Calculated properties

r2SCAN predicts that tetragonal ThMn₂As₂ (space group I4/mmm, No. 139) has a cell volume per atom of 19.4 Å3/atom.